Relaxed structures from a DFT study of Ba on Al's site in Ga3AlP4 (P-43m)

They can include metastable forms and reference structures, such as a clean host or a free molecule. Learned potentials proposed many of the starting structures, and made any amorphous part.

A periodic cell (Al5BaGa18P24, charge +3, net moment 2 μB), relaxed in HSE06 with forces of up to 0.17 eV/Å left:
48
Lattice="-5.4595 -5.4595 5.4595 -5.4595 5.4595 5.4595 -5.4595 0 -10.9189" pbc="T T T"
Ga -8.152 0.055 -8.112
P -6.606 1.277 -6.87
Ga -8.111 -2.605 -5.532
Ga -8.022 2.493 -5.55
Al -5.338 -0.011 -5.413
Ba -10.235 4.952 -5.378
P -6.794 -1.286 -4.091
P -9.547 1.407 -4.13
P -9.213 -3.69 -3.764
Ga -5.513 2.748 -2.754
Ga -10.923 -2.558 -2.67
Ga -5.491 -2.642 -2.68
Ga -8.19 0.039 -2.729
Ga -2.765 0.137 -2.68
Ga -10.953 2.625 -2.675
P -12.396 1.259 -1.368
P -6.857 1.427 -1.354
P -9.596 4.074 -1.409
P -6.811 -4.04 -1.313
P -9.545 -1.249 -1.306
P -4.134 -1.238 -1.298
Ga -8.194 -2.661 0.016
Al -10.95 0.049 0.049
Al -5.596 0.045 0.027
Ga -8.288 2.717 -0.022
P -12.363 -1.361 1.287
P -7.024 4.186 1.294
P -9.557 -4.013 1.372
P -6.855 -1.307 1.429
P -9.63 1.429 1.406
P -1.695 -1.651 1.591
P -3.873 1.728 1.643
Ga -8.32 -0.007 2.723
Ga -5.965 2.762 2.702
Ga -5.547 -2.727 2.775
Ga -13.574 -0.015 2.824
P -3.774 3.29 3.265
P -9.63 -1.37 4.09
P -4.101 -1.343 4.057
P -6.976 1.316 4.136
P -6.798 -4.118 4.15
Ga -8.095 -2.645 5.341
Al -5.395 0.076 5.389
Ga -8.398 2.667 5.427
Al -10.967 -0.023 5.466
P -6.697 -1.318 6.694
P -9.681 1.336 6.858
Ga -8.159 -0.057 7.953

A periodic cell (Al5BaGa18P24, charge +1, net moment 2 μB), relaxed in HSE06:
48
Lattice="-5.4595 -5.4595 5.4595 -5.4595 5.4595 5.4595 -5.4595 0 -10.9189" pbc="T T T"
P -6.814 1.322 -6.876
Ga -8.064 -2.676 -5.522
Al -5.434 0.005 -5.519
Ga -8.206 2.71 -5.526
P -6.749 -1.325 -4.11
P -9.531 1.329 -4.128
P -12.618 3.664 -3.757
P -9.134 -3.739 -3.737
Ga -2.793 -0.079 -2.854
Ga -8.165 -0.006 -2.763
Ga -5.455 2.706 -2.763
Ga -13.674 -0.081 -2.694
Ga -10.863 2.596 -2.674
Ga -10.914 -2.632 -2.633
P -4.077 -1.384 -1.377
P -6.812 1.359 -1.405
P -9.546 4.06 -1.379
P -6.79 -4.078 -1.347
P -9.527 -1.295 -1.322
P -12.268 1.266 -1.331
Al -5.443 0.015 -0.069
Ga -8.17 -2.715 -0.021
Ga -8.181 2.688 -0.023
Al -10.914 -0.015 0.074
Ba -0.395 0.383 0.363
P -9.567 -4.085 1.287
P -12.285 -1.423 1.34
P -6.806 -1.312 1.292
P -4.071 1.321 1.319
P -6.817 4.029 1.342
P -9.538 1.361 1.369
Ga -5.4 -2.675 2.599
Ga -8.167 -0.003 2.708
Ga -10.896 2.722 2.714
Ga -5.405 2.712 2.723
Ga -13.55 -0.083 2.787
Ga -2.833 -0.053 2.802
P -7.19 -3.733 3.648
P -9.62 -1.305 4.045
P -6.796 1.337 4.065
P -4.118 4.059 4.103
P -4.164 -1.406 4.158
Ga -8.303 -2.632 5.427
Ga -8.244 2.603 5.403
Al -10.969 -0.02 5.47
Al -5.497 -0.007 5.488
P -6.83 -1.399 6.813
P -9.575 1.266 6.819

A periodic cell (Al5BaGa18P24, charge +2, net moment 1 μB), relaxed in DD-RSH-CAM:
48
Lattice="-5.4595 -5.4595 5.4595 -5.4595 5.4595 5.4595 -5.4595 0 -10.9189" pbc="T T T"
Ga -8.06 -0.092 -8.213
P -6.656 1.232 -6.862
Ga -8.101 2.452 -5.551
Ga -8.097 -2.596 -5.513
Al -10.832 0.058 -5.542
Al -5.344 -0.008 -5.413
P -6.779 -1.284 -4.066
P -9.583 1.381 -4.089
P -9.184 -3.662 -3.688
Ga -11.06 2.702 -2.762
Ga -5.557 2.745 -2.754
Ga -8.21 0.026 -2.712
Ga -2.807 0.107 -2.657
Ga -10.958 -2.59 -2.626
Ga -5.492 -2.644 -2.629
P -12.389 1.26 -1.38
P -9.637 4.043 -1.397
P -6.83 -4.066 -1.29
P -9.574 -1.254 -1.275
P -6.866 1.408 -1.33
P -4.142 -1.248 -1.23
Ba -15.447 -0.191 -0.227
Ga -8.199 -2.662 0.035
Ga -8.316 2.703 -0.012
Al -10.983 0.053 0.062
Al -5.558 0.107 0.092
P -12.407 -1.377 1.269
P -7.042 4.172 1.313
P -9.577 -4.018 1.384
P -6.851 -1.289 1.427
P -9.654 1.413 1.434
P -3.876 1.637 1.632
Ga -5.554 -2.714 2.784
Ga -13.609 -0.056 2.843
Ga -8.332 -0.025 2.752
Ga -5.999 2.747 2.759
P -3.784 3.227 3.231
P -4.075 -1.34 4.042
P -6.841 -4.104 4.134
P -9.678 -1.374 4.111
P -7.009 1.284 4.186
Ga -8.146 -2.669 5.353
Al -10.978 -0.016 5.505
Ga -8.311 2.733 5.556
P -6.674 -1.366 6.662
P -6.832 4.051 6.737
P -9.672 1.334 6.878
Ga -8.108 -0.074 7.902

A periodic cell (Al5BaGa18P24, charge +1), relaxed in DD-RSH-CAM:
48
Lattice="-5.4595 -5.4595 5.4595 -5.4595 5.4595 5.4595 -5.4595 0 -10.9189" pbc="T T T"
Ga -8.243 -0.007 -8.034
P -6.761 1.356 -6.836
P -9.537 4.066 -6.775
P -9.576 -1.393 -6.719
Al -5.455 -0.033 -5.495
Ga -8.155 2.723 -5.487
Ga -8.151 -2.767 -5.378
Al -10.936 0.007 -5.415
P -9.535 -4.115 -4.104
P -12.253 -1.374 -4.073
P -6.761 -1.361 -4.079
P -9.501 1.33 -4.114
P -12.599 3.59 -3.605
Ga -2.8 -0.015 -2.907
Ga -10.817 -2.739 -2.739
Ga -13.636 -0.077 -2.655
Ga -8.145 -0.014 -2.735
Ga -10.754 2.576 -2.582
P -6.81 -4.06 -1.376
P -9.544 -1.319 -1.359
P -6.787 1.37 -1.382
P -4.001 -1.349 -1.344
P -12.277 1.298 -1.287
P -9.488 4.103 -1.343
Al -5.41 0.033 -0.061
Ga -8.172 -2.693 -0.043
Ba -0.946 0.02 -0.02
Ga -8.144 2.716 0.005
Al -10.894 -0.027 0.054
P -9.597 -4.053 1.271
P -6.798 -1.287 1.284
P -4.006 1.314 1.314
P -12.281 -1.37 1.368
P -9.525 1.372 1.361
P -6.762 4.061 1.374
Ga -5.333 -2.599 2.6
Ga -10.923 -2.715 2.709
Ga -13.637 0.034 2.703
Ga -8.153 0.03 2.712
Ga -10.863 2.733 2.736
Ga -5.324 2.722 2.733
P -7.21 -3.576 3.572
P -9.614 -1.266 4.056
P -6.752 1.359 4.072
Al -10.985 0.023 5.45
Ga -8.28 -2.55 5.463
Ga -8.232 2.557 5.451
P -9.573 1.26 6.856

A periodic cell (Al5BaGa18P24, net moment 1 μB), relaxed in DD-RSH-CAM:
48
Lattice="-5.4595 -5.4595 5.4595 -5.4595 5.4595 5.4595 -5.4595 0 -10.9189" pbc="T T T"
Ga -8.259 -0.025 -8.065
P -6.775 1.342 -6.859
P -9.499 4.034 -6.813
P -9.593 -1.382 -6.722
Al -5.454 -0.02 -5.514
Ga -8.147 2.704 -5.488
Ga -8.132 -2.744 -5.408
Al -10.94 0.003 -5.412
P -9.467 -4.063 -4.057
P -12.258 -1.375 -4.075
P -6.753 -1.348 -4.091
P -9.512 1.335 -4.109
P -12.65 3.587 -3.611
Ga -2.796 -0.005 -2.881
Ga -10.823 -2.726 -2.726
Ga -13.625 -0.057 -2.668
Ga -8.151 -0.014 -2.74
Ga -10.807 2.592 -2.607
P -6.804 -4.059 -1.358
P -4.018 -1.356 -1.353
P -6.792 1.379 -1.399
P -9.501 4.091 -1.354
P -9.541 -1.316 -1.342
P -12.252 1.285 -1.274
Al -5.418 0.043 -0.079
Ga -8.164 -2.689 -0.021
Ba -0.785 0.055 0.003
Ga -8.158 2.708 0
Al -10.9 -0.037 0.071
P -9.597 -4.071 1.261
P -6.773 -1.272 1.273
P -4.025 1.32 1.307
P -12.279 -1.386 1.378
P -9.526 1.36 1.37
P -6.787 4.054 1.372
Ga -5.366 -2.616 2.617
Ga -10.9 -2.72 2.708
Ga -13.617 0.026 2.727
Ga -8.145 0.011 2.717
Ga -10.868 2.732 2.734
Ga -5.343 2.711 2.725
P -7.255 -3.569 3.563
P -9.622 -1.263 4.073
P -6.766 1.358 4.082
Ga -8.273 -2.573 5.452
Al -10.99 0.016 5.467
Ga -8.24 2.578 5.463
P -9.589 1.26 6.852

A periodic cell (Al5BaGa18P24, charge -1), relaxed in DD-RSH-CAM:
48
Lattice="-5.4595 -5.4595 5.4595 -5.4595 5.4595 5.4595 -5.4595 0 -10.9189" pbc="T T T"
P -6.814 1.286 -6.915
Ga -8.09 -2.626 -5.467
Al -5.408 0.041 -5.541
Ga -8.187 2.642 -5.538
Ba -10.683 -5.028 -5.154
P -6.718 -1.256 -4.13
P -9.575 1.338 -4.114
P -8.909 -3.463 -3.454
Ga -8.203 -0.018 -2.758
Ga -2.801 -0.029 -2.82
Ga -5.482 2.721 -2.771
Ga -5.495 -2.722 -2.718
Ga -10.992 2.63 -2.71
Ga -10.92 -2.624 -2.63
P -4.104 -1.385 -1.382
P -6.84 1.362 -1.41
P -9.583 4.047 -1.406
P -9.584 -1.245 -1.269
P -12.331 1.278 -1.31
Al -5.461 0.011 -0.082
Ga -8.186 -2.702 -0.03
Ga -8.215 2.699 -0.029
Al -10.952 0.037 0.098
P -9.575 -4.069 1.287
P -12.331 -1.4 1.332
P -6.825 -1.295 1.282
P -4.093 1.303 1.291
P -6.854 4.038 1.346
P -9.571 1.386 1.4
Ga -5.517 -2.705 2.638
Ga -2.795 -0.109 2.702
Ga -8.205 -0.02 2.719
Ga -5.464 2.643 2.668
Ga -13.567 -0.032 2.818
P -7.055 -3.942 3.833
P -4.041 3.912 3.97
P -4.163 -1.408 4.111
P -9.637 -1.328 4.073
P -6.839 1.327 4.079
P -12.219 1.342 4.187
Ga -8.263 -2.714 5.377
Al -5.477 -0.017 5.449
Ga -8.255 2.639 5.447
Al -10.927 -0.029 5.528
P -6.807 -1.414 6.76
P -9.575 1.292 6.863
P -6.98 3.873 6.91
Ga -8.182 -0.111 8.172

A periodic cell (Al5BaGa18P24, net moment 1 μB), relaxed in DD-RSH-CAM with forces of up to 0.17 eV/Å left:
48
Lattice="-5.4595 -5.4595 5.4595 -5.4595 5.4595 5.4595 -5.4595 0 -10.9189" pbc="T T T"
P -6.841 1.287 -6.871
Ga -8.051 -2.662 -5.45
Al -5.441 0.006 -5.529
Ga -8.202 2.671 -5.505
Ba -10.921 -4.723 -5.424
P -4.141 1.363 -4.181
P -6.732 -1.299 -4.081
P -9.563 1.331 -4.105
P -9.048 -3.693 -3.575
Ga -2.839 -0.104 -2.852
Ga -5.462 2.714 -2.759
Ga -13.64 -0.129 -2.708
Ga -8.192 -0.003 -2.745
Ga -10.958 2.656 -2.725
Ga -10.923 -2.657 -2.59
P -6.822 1.363 -1.398
P -9.571 4.03 -1.365
P -4.086 -1.407 -1.344
P -9.551 -1.28 -1.285
P -12.293 1.284 -1.33
Al -5.448 0.017 -0.074
Ga -8.188 -2.715 0.003
Ga -8.19 2.689 -0.003
Al -10.933 0.016 0.08
P -12.297 -1.411 1.344
P -6.822 -1.286 1.29
P -4.089 1.29 1.335
P -9.555 1.364 1.396
P -6.815 4.031 1.36
Ga -5.461 -2.675 2.599
Ga -2.75 -0.134 2.706
Ga -8.187 -0.008 2.741
Ga -5.428 2.665 2.726
Ga -10.915 2.715 2.757
Ga -13.539 -0.107 2.854
P -7.291 -3.737 3.611
P -4.136 -1.431 4.136
P -9.643 -1.302 4.08
P -6.817 1.327 4.102
P -4.084 3.99 4.069
P -12.237 1.365 4.18
Ga -8.324 -2.673 5.438
Al -10.94 -0.001 5.526
Al -5.463 -0.024 5.461
Ga -8.187 2.662 5.493
P -6.79 -1.435 6.782
P -9.543 1.286 6.863
P -6.855 3.967 6.855

A periodic cell (Al5BaGa18P24, charge +3, net moment 2 μB), relaxed in DD-RSH-CAM with forces of up to 0.13 eV/Å left:
48
Lattice="-5.4595 -5.4595 5.4595 -5.4595 5.4595 5.4595 -5.4595 0 -10.9189" pbc="T T T"
Ga -8.153 0.047 -8.122
P -6.595 1.264 -6.88
Ga -8.016 2.483 -5.565
Ga -8.109 -2.6 -5.539
Al -5.333 -0.014 -5.417
Ba -10.219 4.945 -5.372
P -6.787 -1.278 -4.097
P -9.549 1.413 -4.136
P -9.211 -3.684 -3.77
Ga -5.515 2.752 -2.758
Ga -10.924 -2.555 -2.674
Ga -5.493 -2.635 -2.676
Ga -8.19 0.043 -2.731
Ga -2.758 0.139 -2.67
Ga -10.967 2.627 -2.681
P -12.395 1.25 -1.362
P -6.849 1.425 -1.351
P -9.599 4.076 -1.415
P -6.806 -4.038 -1.302
P -9.55 -1.242 -1.301
P -4.139 -1.228 -1.289
Ga -8.195 -2.657 0.02
Al -5.59 0.056 0.04
Ga -8.288 2.716 -0.027
Al -10.95 0.05 0.053
P -12.368 -1.358 1.279
P -7.025 4.194 1.291
P -9.561 -4.022 1.369
P -6.848 -1.302 1.431
P -9.635 1.43 1.404
P -1.689 -1.638 1.568
P -3.881 1.725 1.634
Ga -8.326 -0.011 2.726
Ga -5.975 2.76 2.703
Ga -5.552 -2.736 2.787
Ga -13.57 -0.007 2.827
P -3.781 3.286 3.26
P -9.637 -1.369 4.103
P -4.111 -1.336 4.062
P -6.979 1.309 4.142
P -6.772 -4.151 4.181
Ga -8.089 -2.655 5.333
Al -5.394 0.082 5.39
Ga -8.404 2.667 5.431
Al -10.968 -0.022 5.471
P -6.693 -1.315 6.683
P -9.689 1.33 6.861
Ga -8.161 -0.062 7.952

A periodic cell (Al5BaGa18P24, charge +1, net moment 2 μB), relaxed in DD-RSH-CAM:
48
Lattice="-5.4595 -5.4595 5.4595 -5.4595 5.4595 5.4595 -5.4595 0 -10.9189" pbc="T T T"
P -6.813 1.319 -6.879
Ga -8.061 -2.677 -5.523
Al -5.434 0.008 -5.522
Ga -8.206 2.711 -5.53
P -6.743 -1.322 -4.115
P -9.531 1.324 -4.135
P -12.625 3.657 -3.75
P -9.133 -3.739 -3.736
Ga -2.793 -0.082 -2.857
Ga -8.163 -0.008 -2.765
Ga -5.452 2.705 -2.765
Ga -13.675 -0.085 -2.691
Ga -10.856 2.592 -2.674
Ga -10.912 -2.628 -2.63
P -4.078 -1.38 -1.373
P -6.809 1.358 -1.405
P -9.549 4.064 -1.377
P -9.528 -1.287 -1.317
P -12.264 1.261 -1.33
Al -5.442 0.018 -0.07
Ga -8.169 -2.713 -0.021
Ga -8.181 2.688 -0.025
Al -10.913 -0.014 0.077
Ba -0.407 0.392 0.376
P -9.568 -4.088 1.28
P -12.282 -1.423 1.335
P -6.8 -1.308 1.288
P -4.07 1.32 1.315
P -6.812 4.029 1.338
P -9.54 1.36 1.369
Ga -5.397 -2.677 2.597
Ga -8.165 -0.005 2.707
Ga -10.897 2.723 2.715
Ga -5.401 2.712 2.723
Ga -13.548 -0.085 2.786
Ga -2.841 -0.053 2.807
P -7.191 -3.735 3.647
P -9.626 -1.298 4.045
P -6.789 1.332 4.065
P -12.248 1.38 4.115
P -4.13 4.069 4.114
P -4.171 -1.409 4.166
Ga -8.306 -2.628 5.423
Ga -8.245 2.599 5.397
Al -10.97 -0.019 5.47
Al -5.5 -0.008 5.491
P -6.83 -1.4 6.813
P -9.574 1.26 6.817

A periodic cell (Al5BaGa18P24, charge -1), relaxed in HSE06 with forces of up to 0.13 eV/Å left:
48
Lattice="-5.4595 -5.4595 5.4595 -5.4595 5.4595 5.4595 -5.4595 0 -10.9189" pbc="T T T"
Ga -8.208 -0.096 -8.155
P -6.8 1.301 -6.86
P -9.414 3.916 -6.897
P -9.566 -1.401 -6.756
Al -5.452 -0.029 -5.524
Ga -8.133 2.654 -5.463
Ga -8.122 -2.726 -5.397
Al -10.914 -0.015 -5.445
P -4.153 1.359 -4.197
P -12.232 -1.398 -4.098
P -6.756 -1.337 -4.083
P -9.521 1.325 -4.077
P -9.349 -3.972 -3.894
P -12.406 3.837 -3.89
Ga -2.814 -0.018 -2.833
Ga -10.855 -2.72 -2.671
Ga -13.599 -0.084 -2.7
Ga -8.16 -0.021 -2.719
Ga -10.894 2.626 -2.658
P -6.797 1.391 -1.401
P -9.522 4.05 -1.358
P -6.815 -4.059 -1.312
P -4.042 -1.397 -1.342
P -9.551 -1.315 -1.313
P -12.274 1.299 -1.293
Al -5.421 0.036 -0.088
Ga -8.182 -2.689 0.021
Ga -8.163 2.709 0.015
Al -10.908 -0.002 0.071
P -6.783 -1.255 1.278
P -4.042 1.297 1.316
P -12.273 -1.39 1.372
P -9.535 1.372 1.397
P -6.796 4.059 1.395
Ga -5.444 -2.632 2.648
Ga -10.884 -2.718 2.71
Ga -8.17 -0.011 2.74
Ga -5.38 2.656 2.713
Ga -13.584 -0.018 2.79
Ga -10.896 2.729 2.756
P -7.451 -3.464 3.455
P -9.646 -1.262 4.114
P -6.802 1.347 4.104
Ba -5.825 -5.097 5.228
Ga -8.281 -2.617 5.462
Al -10.976 0.04 5.513
Ga -8.207 2.629 5.527
P -9.581 1.287 6.899

A periodic cell (Al5BaGa18P24, charge -1), relaxed in DD-RSH-CAM with forces of up to 0.11 eV/Å left:
48
Lattice="-5.4595 -5.4595 5.4595 -5.4595 5.4595 5.4595 -5.4595 0 -10.9189" pbc="T T T"
Ga -8.209 -0.104 -8.158
P -6.802 1.301 -6.868
P -9.428 3.924 -6.877
P -9.576 -1.401 -6.754
Al -5.453 -0.024 -5.534
Ga -8.13 2.654 -5.46
Ga -8.118 -2.719 -5.396
Al -10.912 -0.013 -5.441
P -4.158 1.347 -4.195
P -12.23 -1.394 -4.099
P -6.741 -1.331 -4.089
P -9.532 1.328 -4.088
P -9.344 -3.969 -3.888
P -12.386 3.851 -3.908
Ga -2.813 -0.024 -2.827
Ga -10.851 -2.712 -2.664
Ga -13.603 -0.086 -2.691
Ga -8.165 -0.02 -2.733
Ga -10.893 2.627 -2.657
P -6.798 1.382 -1.408
P -9.52 4.048 -1.353
P -6.806 -4.062 -1.302
P -4.045 -1.399 -1.338
P -9.551 -1.3 -1.303
P -12.269 1.297 -1.286
Al -5.418 0.042 -0.096
Ga -8.187 -2.695 0.023
Ga -8.16 2.699 0.013
Al -10.912 -0.002 0.079
P -6.777 -1.251 1.26
P -4.044 1.292 1.316
P -12.272 -1.388 1.38
P -9.531 1.361 1.396
P -6.799 4.049 1.398
Ga -5.443 -2.633 2.637
Ga -10.879 -2.72 2.713
Ga -8.162 -0.019 2.74
Ga -5.379 2.655 2.721
Ga -13.581 -0.018 2.799
Ga -10.893 2.722 2.754
P -7.467 -3.449 3.441
P -9.649 -1.252 4.119
P -6.8 1.341 4.108
Ba -5.839 -5.08 5.212
Ga -8.285 -2.614 5.464
Al -10.984 0.033 5.522
Ga -8.202 2.63 5.528
P -9.58 1.278 6.889

A periodic cell (Al5BaGa18P24, charge +2, atomic moments summing to 0.5 μB), relaxed in r2SCAN:
48
Lattice="-5.4595 -5.4595 5.4595 -5.4595 5.4595 5.4595 -5.4595 0 -10.9189" pbc="T T T"
Ga -8.268 -0.073 -7.915
P -6.72 1.337 -6.874
P -9.532 4.041 -6.764
P -9.692 -1.368 -6.678
Ga -8.077 2.736 -5.553
Al -5.4 -0.014 -5.502
Ga -8.234 -2.666 -5.356
Al -10.995 0.051 -5.381
P -9.371 1.293 -4.173
P -9.519 -4.08 -4.111
P -6.709 -1.372 -4.107
P -12.306 -1.346 -4.049
P -12.581 3.222 -3.228
Ga -10.835 -2.712 -2.777
Ga -8.052 -0.026 -2.751
Ga -2.767 -0.044 -2.839
Ga -10.382 2.745 -2.754
P -12.502 1.633 -1.627
P -6.8 -4.019 -1.384
P -9.524 -1.296 -1.425
P -6.736 1.413 -1.432
P -3.979 -1.381 -1.286
P -9.341 4.162 -1.318
Al -10.82 0.095 -0.08
Al -5.398 0.051 -0.062
Ga -8.176 -2.666 -0.038
Ga -8.068 2.707 0.012
Ba -0.899 -0.188 0.233
P -12.248 -1.257 1.242
P -9.545 -4.057 1.294
P -6.811 -1.259 1.279
P -9.509 1.412 1.334
P -3.993 1.272 1.381
P -6.752 4.047 1.396
Ga -10.892 -2.648 2.634
Ga -5.426 -2.596 2.628
Ga -8.169 0.027 2.709
Ga -13.573 0.103 2.665
Ga -10.832 2.741 2.746
Ga -5.333 2.705 2.761
P -7.182 -3.666 3.691
P -9.596 -1.288 4.06
P -6.8 1.378 4.09
Al -11.027 -0.008 5.417
Ga -8.279 -2.601 5.501
Ga -8.275 2.462 5.546
P -9.713 1.246 6.86
Ga -8.314 -0.088 8.2

A periodic cell (Al5BaGa18P24, atomic moments summing to 0.5 μB), relaxed in r2SCAN:
48
Lattice="-5.4595 -5.4595 5.4595 -5.4595 5.4595 5.4595 -5.4595 0 -10.9189" pbc="T T T"
P -6.838 1.314 -6.871
P -9.583 -1.411 -6.791
Ga -8.054 -2.657 -5.452
Al -5.439 0.014 -5.534
Ga -8.198 2.687 -5.5
Ba -10.916 -4.727 -5.426
P -6.737 -1.293 -4.086
P -9.557 1.344 -4.103
P -9.06 -3.689 -3.594
Ga -2.832 -0.087 -2.851
Ga -13.643 -0.102 -2.713
Ga -8.188 0.003 -2.745
Ga -10.953 2.669 -2.726
Ga -10.917 -2.647 -2.602
P -4.083 -1.4 -1.359
P -6.828 1.379 -1.402
P -9.557 4.042 -1.373
P -6.778 -4.081 -1.288
P -9.549 -1.276 -1.29
P -12.288 1.302 -1.336
Al -5.442 0.029 -0.08
Ga -8.182 -2.704 -0.001
Ga -8.193 2.698 0
Al -10.929 0.026 0.078
P -9.594 -4.085 1.274
P -6.816 -1.28 1.289
P -4.081 1.309 1.33
P -12.291 -1.401 1.355
P -9.548 1.371 1.402
P -6.823 4.04 1.358
Ga -5.46 -2.662 2.606
Ga -10.914 -2.741 2.701
Ga -2.74 -0.11 2.704
Ga -8.182 -0.004 2.738
Ga -10.914 2.725 2.75
Ga -5.427 2.676 2.714
Ga -13.544 -0.084 2.841
P -7.292 -3.722 3.605
P -4.063 3.982 4.045
P -9.638 -1.296 4.078
P -6.818 1.343 4.09
Ga -8.317 -2.662 5.432
Al -10.94 0.012 5.522
Al -5.462 -0.013 5.461
Ga -8.189 2.671 5.484
P -6.799 -1.418 6.789
P -9.547 1.31 6.86
P -6.87 3.961 6.866
